Formula; Space group; Case; Theory; Remark; Result
Mg2Cd2TeSe3; C2; -; r2SCAN; -; magnetic moment 0.0 Bohr magnetons per atom
ScSeS; P-1; -; r2SCAN; -; "elastic shear modulus 33 GPa; elastic modulus 82 GPa"
Zr3Ba2S8; C2/m; -; DD-r2SCANH with spin-orbit coupling; -; calculated E_gap 2.8 eV
FeMg7Li8Rb8O16; Cm; -; r2SCAN; -; calculated E_gap 1.2 eV
La2Sr2O5; Cmce; -; r2SCAN; -; "theoretical density 6.17 g/cm3; ΔE vs. competing phases 60 meV/atom; cohesive energy 6.16 eV atom⁻¹"
Co5Al6; P-3m1; -; r2SCAN; -; "theoretical density 5.64 g/cm3; ΔE vs. competing phases 65 meV/atom; cohesive energy 4.55 eV atom⁻¹; DOS(EF) 0.46 per eV per atom"
TbPdGe; Imm2; neutral Pd vacancy, Pd-rich; r2SCAN; -; E_f 2.0 eV
InAg2Te3; Cc; -; r2SCAN+rVV10; with most of the surface rearranged; "elongation of the crystal's equilibrium form 1.05; flatness of the equilibrium crystal shape 1.02; surface energy weighted by Wulff facet area fractions 0.40 J m-2; formation energy E_f of 5 nm NPs -0.081 eV atom⁻¹; ECS sphericity 0.96"